First-principles data

Compound & System & Method & Wiberg bond order from Cu to the ligand's phenolic O & Minimum copper–water Wiberg bond index & Largest Cu–water Wiberg bond order \\
\hline
[Cu(C$_{6}$H$_{5}$O)(H$_{2}$O)$_{5}$]+ in aqueous media & octahedral, doublet, ligand bound by 1 phenolic O; ligand, in any protonation state: phenolate & ωB97M-V/SMD//B3LYP-D4 with no outer waters & 0.33 & 0.09 & 0.15 \\